| Compound | Space group | System | Method | E$_{vac}$ − E$_{CBM}$ [eV] |
|---|---|---|---|---|
| ordered Sc$_{0.5}$In$_{0.5}$N | Pmma, #51 | (100)-oriented surface, 11.3 Å thick | LAK | 3.82 |
| InAl$_{2}$B$_{2}$As$_{5}$ | R3m, #160 | (11$\bar{2}$0)-oriented surface, 3.8 Å thick | DFT (r2SCAN) | 3.93 |
| KFeAgF$_{6}$ | C2, #5 | (100)-oriented surface, 5.9 Å thick | HSE12 | 5.67 |
| KZrSe$_{2}$F | P2$_{1}$/m, #11 | (010)-oriented surface, 7.7 Å thick | hybrid DFT (HSE06) | 3.00 |